Computed values

[r²SCAN] Bi₂HgPb₂Se₅ [R3̄m]: volume = 30.6 Å³/atom